Computed values

* Pca2₁ Hf₀.₅Zr₀.₅O₂ with 3.12% Ba on cation sites, compensated by vacancies on 1.56% of O sites, epitaxial constraint: polar phase (111), biaxial strain +3%, orientation of lowest energy for this phase, 1 SQS, Zr₁₆Hf₁₅BaO₆₃: HSE06 on r²SCAN+rVV10 geometries (remark: not checked against measurements) highest occupied energy level vs. that of the ferroelectric Pca2_1 film, aligned on the anions 0.00 eV, conduction band minimum relative to that of the polar Pca21 film (aligned at the anions) 0.00 eV
* HfO₂ in the polar orthorhombic phase (space group Pca2_1, No. 29) with uncompensated V_O on 3.12% of O sites, pseudomorphic to the polar phase's (001) plane biaxially strained by +2%, adopting its own minimum-energy orientation, Hf₃₂O₆₂ cell: HSE06 on r²SCAN+rVV10 geometries (remark: not checked against measurements) highest occupied energy level vs. that of the ferroelectric Pca2_1 film, aligned on the anions -0.04 eV, conduction band minimum relative to that of the polar Pca21 film (aligned at the anions) -0.03 eV
* Pca2₁ ZrO₂ with 6.25% La on cation sites, compensated by vacancies on 1.56% of O sites, epitaxial constraint: polar phase (111), biaxial strain -2%, orientation of lowest energy for this phase, 1 SQS, Zr₃₀La₂O₆₃: HSE06 on r²SCAN+rVV10 geometries (remark: not checked against measurements) highest occupied energy level vs. that of the ferroelectric Pca2_1 film, aligned on the anions 0.00 eV, conduction band minimum relative to that of the polar Pca21 film (aligned at the anions) 0.01 eV
* antipolar orthorhombic (Pbca) Hf0.5Zr0.5O2 with Ti on 12.5% of the cation sites, clamped to the polar phase's (111) plane at 0% biaxial strain, in its own lowest orientation, one quasi-random Hf14Zr14Ti4O64 cell: HSE06 on r²SCAN+rVV10 geometries (remark: not checked against measurements) highest occupied energy level vs. that of the ferroelectric Pca2_1 film, aligned on the anions -0.09 eV, conduction band minimum relative to that of the polar Pca21 film (aligned at the anions) -0.13 eV
* antipolar o-HfO₂ (Pbca) with 6.25% of cation sites occupied by La and 6.25% by Nb, epitaxial constraint: polar phase (001), biaxial strain +2%, orientation of lowest energy for this phase, 1 SQS, Hf₂₈La₂Nb₂O₆₄: HSE06 on r²SCAN+rVV10 geometries (remark: not checked against measurements) highest occupied energy level vs. that of the ferroelectric Pca2_1 film, aligned on the anions 0.07 eV, conduction band minimum relative to that of the polar Pca21 film (aligned at the anions) -0.17 eV
* La,Ta-codoped polar orthorhombic HfO₂ (Pca2₁) with 6.25% La and 6.25% Ta on the cation sites, epitaxial constraint: polar phase (001), biaxial strain +2%, orientation of lowest energy for this phase, 1 SQS, Hf₂₈La₂Ta₂O₆₄: HSE06 on r²SCAN+rVV10 geometries (remark: not checked against measurements) highest occupied energy level vs. that of the ferroelectric Pca2_1 film, aligned on the anions 0.01 eV, conduction band minimum relative to that of the polar Pca21 film (aligned at the anions) 0.00 eV